DFT results

We ran DFT-r2SCAN on orthorhombic Sc2Ge in Cmcm (remark: the magnetic order is undecided) and found that its net magnetization is 0.00 μB/atom.
When a (01-2)-oriented triclinic CuNb2Br2F12 surface in P-1 is calculated with r²SCAN+rVV10, the surface energy γ is 0.17 J/m2.